Calculated properties

Cu$_2$ScLaAs$_4$ in P4mm was studied in r2SCAN, where its N(E$_F$) equals 0.23 per eV per atom.